Simulation summary

- MoPd2 (space group R-3m): MS-B86bl density of states within about 0.2 eV of the Fermi level 1.048 states/eV per atom, mean Fermi velocity 4.254 10⁵ m/s